Calculated properties

## ZnAlON (space group Pmc2<sub>1</sub>)
DD-RSH-CAM with spin-orbit coupling results
calculated difference between the lowest direct and fundamental band gaps (E<sub>dir</sub> − E<sub>g</sub>) in DD-RSH-CAM: 0.47 eV

## Ca2LaO6Ru (space group Pc)
r2SCAN results
remark: without LO-TO splitting
highest optical phonon frequency at Γ: 701 cm^-1